{"compound": "trigonal Lu3SCl7", "space_group": "P3m1, no. 156", "method": "r2SCAN+rVV10", "band centre from the valence band top (filled shells, Cl 3p) [eV]": -2.08}
{"compound": "rhombohedral Sr2PdCu6Si", "space_group": "R-3m, no. 166", "method": "r²SCAN", "states at the Fermi level per eV per atom of its element (Sr 4d)": 0.41, "states at the Fermi level per eV per atom of its element (Pd 4d)": 0.23, "states at the Fermi level per eV per atom of its element (Cu 3d)": 0.093, "states at the Fermi level per eV per atom of its element (Si 3p)": 0.39}